Calculated properties

Ti4Co3Pd in R-3m, (11-20) surface, 10.6 Å film by r2SCAN (remark: doubtful) => density of states N(E) averaged over approximately EF ± 0.2 eV 0.807 states/eV per atom, spin polarisation near the Fermi level 7.24 %, largest atomic spin magnetic moment 1.564 Bohr magnetons
BaCa3Ge2 in Pmc21, (110) facet, 4.3 Å slab by HSE12+SOC => calculated direct gap Eg,dir 0.292 eV